Calculated properties

- PtNi2LaB (No. 74): r²SCAN ρλ along the worst axis 37.3 ×10⁻¹⁶ Ω m²
- strontium oxychloride (No. 186): r2SCAN+rVV10 number of electrons in occupied 2p states per O atom 5.4, normalized first moment of the occupied O 2p projected density of states about the VBM -0.17 eV, number of electrons in occupied 3p states per Cl atom 5.8, normalized first moment of the occupied Cl 3p projected density of states about the VBM -2.07 eV